| Crystal | Space group | System | Method | Cell volume per atom [Å^3/atom] |
|---|---|---|---|---|
| Ti2GaAl | Pmmm | +1% biaxial strain in the (001) plane | PET-OMAD-S (machine-learned potential) | 15.6 |
| intermetallic CuAgInSn | P3m1, no. 156 | - | MACE-MPA-0 (machine-learned potential) | 22.5 |